{"compound": "Li5CuO4", "space_group": "P-1", "method": "DFT (PBEsol)", "formation energy [eV per atom]": -1.57}
{"compound": "In2PAs", "space_group": "P4/mmm", "system": "substitutional antimony on the arsenic site, sublattice concentration 1/8", "method": "r2SCAN+SOC", "density of states within about 0.4 eV of the Fermi level [states/eV per atom]": 0.489}
{"compound": "intermetallic Ba3Ga2", "space_group": "P4/mbm", "system": "neutral krypton in an interstitial position, Ba-rich case, periodic cell with 30 atoms", "method": "hybrid DFT (HSE06)", "remark": "doubtful: it includes the strain energy of another functional's geometry", "formation energy [eV]": 1.70}
{"compound": "A15 Zr3Au", "system": "substitutional indium on the gold site, sublattice concentration 1/8", "method": "WC", "remark": "doubtful: it includes the strain energy of another functional's geometry", "substitution energy [eV]": 0.39}
{"compound": "intermetallic Sr2Au3Ga6", "space_group": "P31m", "system": "neutral gallium self-interstitial, 33-atom supercell, referenced to the pure elements", "method": "DFT (PBEsol)", "formation energy [eV]": 0.88}
{"compound": "intermetallic Mg3Ru2Ga3", "space_group": "P-62m", "system": "neutral ruthenium monovacancy, 24-atom supercell, referenced to the pure elements", "method": "hybrid DFT (HSE06)", "remark": "doubtful: it includes the strain energy of another functional's geometry", "formation energy [eV]": 1.04}
{"compound": "(100) CrB-type vanadium monoboride surface", "system": "thickness t = 6.0 Å", "method": "DFT (r2SCAN)", "surface energy [J/m²]": 4.63}
{"compound": "CdHg2Zn2S5", "space_group": "Cm", "method": "DFT (r2SCAN)", "calculated band gap [eV]": 0.98}
{"compound": "(100) KGeNO surface", "space_group": "Pca21", "system": "thickness t = 11.5 Å", "method": "PET-OMat-S (machine-learned potential)", "surface energy [J/m²]": 0.76}
{"compound": "intermetallic Pd8Ag5Au", "space_group": "C2/m", "method": "PET-OMAD-S (machine-learned potential)", "shear modulus (Hill average) [GPa]": 47.65, "Young's modulus (Hill average) [GPa]": 129.6, "highest zone-centre vibration of the computed cell [cm⁻¹]": 208.4, "energy of mixing from Pd4Au3 and Pd4Ag3 in the Immm structure [meV/atom]": -2.112, "Poisson's ratio (Hill average)": 0.360, "longitudinal speed of sound in a polycrystal [km/s]": 4.222}
{"compound": "(110) intermetallic PtZnIn surface", "space_group": "F-43m", "system": "thickness t = 4.3 Å", "method": "DFT (PBEsol)", "density of states within about 0.2 eV of the Fermi level [states/eV per atom]": 0.355}
{"compound": "yttrium ruthenium cobalt silicide (Y2Ru3CoSi4)", "space_group": "P-4m2", "system": "neutral cobalt-on-ruthenium antisite (site 3 of 3), 30-atom supercell", "method": "DFT (PBEsol)", "density of states within about 0.4 eV of the Fermi level [states/eV per atom]": 0.475}
{"compound": "(10-10) intermetallic PdNi5 surface", "space_group": "P-62m", "system": "thickness t = 3.8 Å", "method": "DFT-LDA", "work function [eV]": 4.36}
{"compound": "lanthanum cobalt telluride (La4CoTe2)", "space_group": "I4/mmm", "system": "(100) face, thickness t = 12.1 Å", "method": "r2SCAN+rVV10", "remark": "doubtful: it includes the strain energy of another functional's geometry", "surface energy [J/m²]": 0.74}
{"compound": "barium niobium tin oxide (Ba3Nb2SnO9)", "space_group": "P-3m1", "method": "WC", "remark": "doubtful: it includes the strain energy of another functional's geometry", "energy of mixing from BaSnO3 and BaNbO3 in the Pm-3m structure [meV/atom]": 39.57}
{"compound": "WMo3S2Te6", "space_group": "Pm", "system": "substitutional bismuth on the molybdenum site (site 3 of 3), sublattice concentration 1/6", "method": "HSE12s", "density of states within about 0.4 eV of the Fermi level [states/eV per atom]": 0.226}